DFT results

compound  system  functional  calculated minimum direct band gap [eV]  expt.
2H-zinc sulfide  (0001) biaxial strain, ε = +1%  PBE0@PBE  4.089  unstrained ZnS (2H, P63mc): band gap = 3.91 eV (2 K, gap at Gamma)